DFT results

perovskite-type BLaRh₃ by DFT-PBEsol => N(E) within ~0.2 eV of EF 0.713 states/eV per atom